Calculations on Au9Sn (C2/m) with PET-OMat-S (machine-learned potential) yield a mean atomic volume of 19 Å^3/atom.

Calculations on SrPd2Sb (Pnma) with OFR2 yield a density of electronic states g(E) within roughly 0.4 eV on either side of the Fermi level of 0.328 states/eV per atom.

Calculations on the Y3Pt2PdIn2Sn (010) surface (Amm2) (6.6-Å-thick slab) with DFT-r2SCAN yield a surface energy σ of 1.5 J m-2.

Calculations on the V2Pd5 (001) surface (C2/c) (7.0-Å-thick slab) with DFT-PBEsol yield an average nearest-neighbor distance of 2.480 Å, a geometric slab thickness excluding atomic radii of 6.072 Å and a minimum distance between any two atoms of 2.391 Å.

With r2SCAN+D3(BJ)-ATM, we obtain for a hafnium-on-lanthanum substitution (HfLa) (7-fold site) in lanthanum oxyorthosilicate (P2_1/c) (substituted fraction x = 1/8) a total spin moment per cell of 1 Bohr magnetons.

With r2SCAN+SOC, we obtain for a neutral tellurium antisite on the boron site (TeB) in Hf2BTe (R-3m) (relative to the pure elements, supercell of 28 atoms) (remark: doubtful: it includes the strain energy of another functional's geometry) a defect formation enthalpy ΔHf of 1.1 eV.

Calculations on the La3In2Ga2 (001) surface (C2/m) (7.8-Å-thick slab) with DFT-r2SCAN yield a density of electronic states g(E) within roughly 0.2 eV on either side of the Fermi level of 0.913 states/eV per atom.

With DFT (LDA), we obtain for Ga3Al3Sb2PAs3 (Cm) a mean atomic volume of 24 Å^3/atom.

Calculations on an iodine-on-selenium substitution (ISe) in Ca4SeTe3 (Cmmm) (substituted fraction x = 1/4) with PET-MAD-S 1.6+D3(BJ) (machine-learned potential) yield a substitution energy of 0.8 eV.

With DFT-PBEsol, we obtain for a neutral cadmium-site vacancy (VCd) (site 1 of 6) in Cd6HgSe7 (R3m) (relative to the pure elements, supercell of 42 atoms) a defect formation enthalpy ΔHf of 3.1 eV.

Calculations on LiRuO2 (Pnnm) with DFT-PBEsol yield a calculated band gap Eg of 0.0 eV.

With DFT-HSE06, we obtain for a neutral manganese-site vacancy (VMn) in Cs2MnF2Cl4 (I4/mmm) (periodic cell with 36 atoms) a total spin moment per cell of 13 Bohr magnetons and a maximum site-projected spin moment of 2.850 Bohr magnetons.

Calculations on a neutral boron-site vacancy (VB) in ScIrCoB2 (I-4m2) (relative to the pure elements, supercell of 25 atoms) with DFT-PBEsol yield a defect formation enthalpy ΔHf of 2.6 eV.

With DFT-PBEsol, we obtain for Mn6FeCo5 (Immm) a K0 of 229 GPa.

With HISS, we obtain for the (11-20) surface of NiF3 (R-3) (9.6 Å film) a maximum site-projected spin moment of 0.964 Bohr magnetons.

Calculations on Sc substituting for Zr (8-fold site) in Zr5Pb3 (P63/mcm) (1 in 20) with DFT-r2SCAN yield a density of electronic states g(E) within roughly 0.4 eV on either side of the Fermi level of 0.656 states/eV per atom.